Calculated properties

r²SCAN predicts that tetragonal AlIn2Mn5 (I4/mmm) (remark: doubtful: it relaxed to a cell whose proportions differ from the given one's by over 8%) has a mean density of states in a window of roughly ±0.2 eV centred on EF of 0.682 states/eV per atom, a spin polarisation near the Fermi level of -49.46 %, a maximum local spin moment of 3.832 Bohr magnetons and a mL (most magnetic element) of 0.008 Bohr magnetons.
HSE12s predicts that hexagonal B2Co3Ta (P6/mmm) has a mean density of states in a window of roughly ±0.2 eV centred on EF of 0.277 states/eV per atom.
PBEsol gives MoW3 (Cmcm) a mean density of states in a window of roughly ±0.2 eV centred on EF of 0.531 states/eV per atom.
optB88-vdW predicts that hexagonal CFe2Ga (P63/mmc) (remark: not the ground state) has a mean density of states in a window of roughly ±0.2 eV centred on EF of 0.849 states/eV per atom, a spin polarisation near the Fermi level of -48.35 % and a maximum local spin moment of 1.270 Bohr magnetons.
PBEsol predicts that tetragonal CrMo8 (I4/mmm) (under biaxial strain of -2% in the (001) plane) has a mean density of states in a window of roughly ±0.2 eV centred on EF of 0.646 states/eV per atom, an E_strained − E_unstrained of 22.18 meV per atom and an average in-plane normal stress (+ tensile, − compressive) of -12.01 GPa.
PBEsol gives orthorhombic TaTi2 (Cmmm) a mean density of states in a window of roughly ±0.2 eV centred on EF of 1.963 states/eV per atom.
LDA predicts that Sn2ZrSe5Te (P3m1) has a mean density of states in a window of roughly ±0.2 eV centred on EF of 0.165 states/eV per atom.
PBEsol gives Hf2ZrMoN2 (Amm2) a mean density of states in a window of roughly ±0.2 eV centred on EF of 0.498 states/eV per atom.
HSE06 predicts that cubic Au2Si (Fm-3m) has a mean density of states in a window of roughly ±0.2 eV centred on EF of 0.304 states/eV per atom and a mean magnitude of the group velocity on the Fermi surface of 13.88 10⁵ m/s.
PBEsol predicts that rhombohedral CoRu2W (R-3m) (with the lattice vectors of WMo2Co) has a mean density of states in a window of roughly ±0.2 eV centred on EF of 1.222 states/eV per atom, a mean magnitude of the group velocity on the Fermi surface of 3.486 10⁵ m/s, a spin polarisation near the Fermi level of -29.68 % and a maximum local spin moment of 1.856 Bohr magnetons.
PBEsol gives tetragonal Al4V5 (I4/mmm) a mean density of states in a window of roughly ±0.2 eV centred on EF of 0.575 states/eV per atom.
r²SCAN gives La3Cu2Sn4 (C2/m) (on the lattice of La3Au2Sn4) a mean density of states in a window of roughly ±0.2 eV centred on EF of 0.425 states/eV per atom, a Voigt–Reuss–Hill shear modulus of 34.22 GPa, a Hill Young's modulus EH of 84.14 GPa, a νH of 0.229, a polycrystalline P-wave velocity of 3.823 km s⁻¹ and a polycrystalline transverse sound velocity of 2.266 km s⁻¹.